Simulation summary

SiHOC(CH3)(CHC(CH3)(O)) on the Si-termination of CoSi2(111)
functional: rev-vdW-DF2
longest carbon-oxygen bond length in the adsorbate: 1.45 Å
d(O–Si) in the adsorbate: 1.66 Å
d(Si–H) in the adsorbate: 1.49 Å